Simulation summary

## V6WFe in Amm2, +1% equibiaxial strain in (001), other strain components zero
r2SCAN results
theoretical E_gap: 0.00 eV

## kotulskite (PdTe) in P6_3/mmc
r2SCAN results
B0: 105 GPa

## ScZnIn2 in P4/mmm
PBEsol results
average DOS within approximately ±0.2 eV of the Fermi level: 0.333 states/eV per atom
mean magnitude of the group velocity on the Fermi surface: 7.547 10⁵ m/s

## CdGeTeO6 in P-31c
rSCAN results
remark: doubtful: it includes the strain energy of another functional's geometry
energy relative to the P312 ordering: -0.283 meV/atom

## Ta4NbFe in C2/m
r2SCAN+rVV10 results
net magnetization: 0.09 μB/atom

## Cs2PdF3Br in Amm2
r2SCAN results
mean atomic volume: 26.0 Å³/atom

## Ba4HgPb2 in R-3m
PBEsol results
C44: 13.31 GPa
Poisson's ratio (Voigt–Reuss–Hill average): 0.257
vL (polycrystal): 2.491 km/s
shear sound speed (polycrystalline): 1.425 km/s
θD from the mean sound velocity: 136.2 K

## Sr6Ca6SnSi5 in P-6, -0.75% biaxial strain in the (0001) plane
PET-MAD-S 1.6+D3(BJ) (machine-learned potential) results
energy relative to the unstrained structure: 0.873 meV/atom
average of the two in-plane principal stresses (tension taken as positive): -0.626 GPa

## CrV3P4 in Pm, -2% biaxial strain in the (001) plane
r2SCAN results
average of the two in-plane principal stresses (tension taken as positive): -6.111 GPa

## Ti3Cu in Pm-3m
vdW-DF-cx results
E_f: 0.01 eV/atom

## Ti2HfC in P6_3/mmc
PBEsol results
average DOS within approximately ±0.2 eV of the Fermi level: 0.632 states/eV per atom
modulus of rigidity (Hill average): 68.32 GPa
Hill Young's modulus EH: 176.1 GPa
C11: 274.3 GPa
C12: 112.4 GPa
C13: 67.03 GPa

## LaPd3Ni2 in P6/mmm
r2SCAN results
average DOS within approximately ±0.2 eV of the Fermi level: 0.934 states/eV per atom
modulus of rigidity (Hill average): 55.55 GPa
Hill Young's modulus EH: 147.8 GPa
C11: 207.8 GPa
C12: 111.7 GPa
C13: 107.4 GPa

## SrRu2Se6 in P-31m
MACE-MPA-0 (machine-learned potential) results
B0: 61 GPa

## Si10H16O5 in P1, at 2 GPa
HSE06+D3 results
theoretical min. direct gap: 4.168 eV

## ZrTaW2C4 in C2/m, under 4.5 GPa
PBEsol results
average DOS within approximately ±0.2 eV of the Fermi level: 0.241 states/eV per atom

## In2Al2AsSb3 in Fmm2
r2SCAN results
crystallographic density Dx: 4.941 g/cc
average nearest-neighbor distance ⟨dNN⟩: 2.611 Å
lattice constant a: 8.803 Å
cell parameter along the b axis: 8.847 Å
unit-cell edge length c: 12.49 Å
average of the 4 shortest interatomic distances from the In site: 2.772 Å